Computed values

transition-state theory on r2SCAN+rVV10 run on a-HfO2 (6.7 OH/nm²), reaction O-H* + Hf(NMe2)4 → O-Hf(NMe2)3* + HNMe2 (Hf(NMe2)4 = tetrakis(dimethylamido)hafnium) at a full inhibitor layer of butyltrihydroxysilane (bound by Si(nBu)(OH)3 + OH* → SiC4H11O3* + H2O; 4.2 per nm²), 1.19 nm² cell, gas at 10 Pa (remark: not checked against measurements; from a constrained structure, not a true saddle; one patch of a glass that a learned potential made; other bonds change too; the reference layer relaxed to a lower form; with estimated vibrations) finished: log10 of the prefactor of the reaction from the adsorbed state in s⁻¹ (250 °C) = 9.9, log10 of the rate constant of the reaction from the adsorbed state in s⁻¹ (250 °C) = -43.2